Q: What does HSE06+D3(BJ) give for rhombohedral TiTe₂ (space group R-3m, #166)?
A: The electronic DOS in a window of about ±0.2 eV centered on the Fermi energy is 0.308 states/eV per atom and the ⟨v_F⟩ is 5.676 10⁵ m/s.

Task: estimate the r2SCAN meta-GGA result for tetragonal Fe₂Co₃ (space group I4/mmm, #139).
Answer: electronic DOS in a window of about ±0.2 eV centered on the Fermi energy 0.425 states/eV per atom, spin polarisation in the vicinity of the Fermi level -35.81 % and max. atomic spin moment m_s 3.030 μB

Task: estimate the HSE06 hybrid DFT result for orthorhombic NbMo₅ (space group Cmmm, #65).
Answer: electronic DOS in a window of about ±0.2 eV centered on the Fermi energy 0.410 states/eV per atom, Hill-averaged shear modulus G_H 127.9 GPa, polycrystalline Young's modulus (Hill) 331.5 GPa, Hill-averaged Poisson ratio 0.296, longitudinal wave velocity of the polycrystalline aggregate 6.622 km/s and aggregate shear-wave velocity V_S 3.566 km/s

Task: estimate the r2SCAN meta-GGA result for monoclinic K₃NaN₄I₂ (space group Cm, #8).
Answer: electronic DOS in a window of about ±0.2 eV centered on the Fermi energy 0.606 states/eV per atom

Task: estimate the DFT-LDA result for W3Ti (space group Pmm2) (on the lattice of W3Mo) (remark: doubtful).
Answer: electronic DOS in a window of about ±0.2 eV centered on the Fermi energy 0.901 states/eV per atom

Task: estimate the MS-PBEl result for MgYLu2O (space group P4/mmm).
Answer: electronic DOS in a window of about ±0.2 eV centered on the Fermi energy 0.544 states/eV per atom

Q: What does DFT (PBEsol) give for cubic IrGa₂ (space group Fm-3m, #225)?
A: The electronic DOS in a window of about ±0.2 eV centered on the Fermi energy is 0.425 states/eV per atom, the ⟨v_F⟩ is 8.731 10⁵ m/s, the Hill-averaged shear modulus G_H is 28.22 GPa, the polycrystalline Young's modulus (Hill) is 79.71 GPa, the stiffness matrix element C11 is 178.6 GPa and the stiffness matrix element C12 is 138.0 GPa.

Task: estimate the DFT (PBEsol) result for hexagonal LaRh₃Al₂ (space group P6/mmm, #191) (on the lattice of LaAg3Al2) (remark: doubtful).
Answer: electronic DOS in a window of about ±0.2 eV centered on the Fermi energy 0.791 states/eV per atom

Task: estimate the vdW-DF3-opt1 result for orthorhombic CrB₄ (space group Immm, #71) (+0.8% biaxial strain in the (001) plane).
Answer: electronic DOS in a window of about ±0.2 eV centered on the Fermi energy 0.121 states/eV per atom, strain-induced change in total energy 1.853 meV per atom and ⟨σ_∥⟩ (tension positive) 4.970 GPa

Q: What does HISS give for L12 TaIr3 (space group Pm-3m)?
A: The electronic DOS in a window of about ±0.2 eV centered on the Fermi energy is 0.189 states/eV per atom and the ⟨v_F⟩ is 8.798 10⁵ m/s.

Task: estimate the DFT-LDA result for rhombohedral Ta₄Nb₃ (space group R-3m, #166).
Answer: electronic DOS in a window of about ±0.2 eV centered on the Fermi energy 1.362 states/eV per atom

Task: estimate the WC result for rhombohedral LaCo (space group R-3m, #166).
Answer: electronic DOS in a window of about ±0.2 eV centered on the Fermi energy 1.605 states/eV per atom and ⟨v_F⟩ 1.618 10⁵ m/s

Q: What does DFT-LDA give for tetragonal Rh₅Cu (space group P4/mmm, #123) (at 4 GPa)?
A: The electronic DOS in a window of about ±0.2 eV centered on the Fermi energy is 1.286 states/eV per atom.

Q: What does optB86b-vdW+U give for tetragonal ScIrSi₃ (space group I4mm, #107)?
A: The electronic DOS in a window of about ±0.2 eV centered on the Fermi energy is 0.319 states/eV per atom.

Task: estimate the DFT-LDA result for HfPbSe3Te (space group P3m1) (+0.8% biaxial strain in the (0001) plane).
Answer: electronic DOS in a window of about ±0.2 eV centered on the Fermi energy 0.233 states/eV per atom

Q: What does r2SCAN meta-GGA give for VW2CN2 (space group C2)?
A: The electronic DOS in a window of about ±0.2 eV centered on the Fermi energy is 0.346 states/eV per atom.

Q: What does HSE06 hybrid DFT give for Ca2PdIn (space group P4/mmm)?
A: The electronic DOS in a window of about ±0.2 eV centered on the Fermi energy is 0.378 states/eV per atom and the ⟨v_F⟩ is 7.788 10⁵ m/s.

Task: estimate the BLYP result for tetragonal ZrTiCu₂Si₄ (space group P4mm, #99).
Answer: electronic DOS in a window of about ±0.2 eV centered on the Fermi energy 0.485 states/eV per atom

Task: estimate the WC result for RuCuAl2 (space group Fm-3m).
Answer: electronic DOS in a window of about ±0.2 eV centered on the Fermi energy 0.406 states/eV per atom and ⟨v_F⟩ 6.857 10⁵ m/s

Task: estimate the r2SCAN+SOC result for cubic W₃Fe (space group Fm-3m, #225) (remark: not the ground state).
Answer: electronic DOS in a window of about ±0.2 eV centered on the Fermi energy 0.582 states/eV per atom, max. atomic spin moment m_s 2.537 μB and largest absolute orbital contribution to an atom's magnetic moment 0.175 μB

Task: estimate the r2SCAN meta-GGA result for hexagonal Ni₃N (space group P-6m2, #187).
Answer: electronic DOS in a window of about ±0.2 eV centered on the Fermi energy 0.617 states/eV per atom, ⟨v_F⟩ 2.846 10⁵ m/s, spin polarisation in the vicinity of the Fermi level -46.94 %, Hill-averaged shear modulus G_H 85.86 GPa, polycrystalline Young's modulus (Hill) 226.6 GPa and stiffness matrix element C11 346.8 GPa

Q: What does rev-vdW-DF2 give for 1T-TaSe₂ (-0.8% uniaxial strain along [11-20])?
A: The electronic DOS in a window of about ±0.2 eV centered on the Fermi energy is 0.519 states/eV per atom, the ⟨v_F⟩ is 5.237 10⁵ m/s, the strain-induced change in total energy is 0.540 meV per atom and the uniaxial normal stress (compression negative) is -1.054 GPa.

Task: estimate the vdW-DF2 result for tetragonal Mo₂RuRh₃Si₂ (space group I4mm, #107) (-2.4% uniaxial strain along [110], other dimensions held).
Answer: electronic DOS in a window of about ±0.2 eV centered on the Fermi energy 0.461 states/eV per atom

Q: What does r2SCAN meta-GGA give for tetragonal V₂MoAu (space group P4/mmm, #123) (on the lattice of Ti2MoAu)?
A: The electronic DOS in a window of about ±0.2 eV centered on the Fermi energy is 1.179 states/eV per atom and the ⟨v_F⟩ is 2.502 10⁵ m/s.

Task: estimate the DFT-LDA result for cubic TiCu₃ (space group Fm-3m, #225).
Answer: electronic DOS in a window of about ±0.2 eV centered on the Fermi energy 0.729 states/eV per atom and ⟨v_F⟩ 3.356 10⁵ m/s

Q: What does DFT (PBEsol) give for trigonal Sc₂O (space group P-3m1, #164)?
A: The electronic DOS in a window of about ±0.2 eV centered on the Fermi energy is 0.872 states/eV per atom, the ⟨v_F⟩ is 2.530 10⁵ m/s, the direction-averaged ω_p is 3.209 eV, the bare in-plane plasma frequency ω_p,ab is 3.281 eV, the Drude ħω_p (c-axis component) is 3.058 eV and the direction-averaged ρλ is 12.90 10⁻¹⁶ Ω m².

Task: estimate the LDA (VWN) result for cubic ZrFeRhGa (space group F-43m, #216) (+1.5% biaxial strain in the (001) plane, other dimensions held).
Answer: electronic DOS in a window of about ±0.2 eV centered on the Fermi energy 0.198 states/eV per atom and ⟨v_F⟩ 2.733 10⁵ m/s

Task: estimate the r2SCAN meta-GGA result for tetragonal Ta₅Mo (space group P4/mmm, #123).
Answer: electronic DOS in a window of about ±0.2 eV centered on the Fermi energy 1.080 states/eV per atom

Q: What does r2SCAN meta-GGA give for orthorhombic RuRh₂Al₄ (space group Cmmm, #65)?
A: The electronic DOS in a window of about ±0.2 eV centered on the Fermi energy is 0.352 states/eV per atom.

Task: estimate the HSE06 hybrid DFT result for cubic W (space group Pm-3n, #223) (remark: doubtful).
Answer: electronic DOS in a window of about ±0.2 eV centered on the Fermi energy 0.216 states/eV per atom

Task: estimate the r2SCAN meta-GGA result for cubic Zr₂MoAu (space group Fm-3m, #225) (+3% biaxial strain in the (001) plane).
Answer: electronic DOS in a window of about ±0.2 eV centered on the Fermi energy 0.808 states/eV per atom, ⟨v_F⟩ 3.859 10⁵ m/s, strain-induced change in total energy 19.84 meV per atom and ⟨σ_∥⟩ (tension positive) 5.748 GPa

Q: What does r2SCAN meta-GGA give for tetragonal InZn₅ (space group P4/mmm, #123)?
A: The electronic DOS in a window of about ±0.2 eV centered on the Fermi energy is 0.281 states/eV per atom.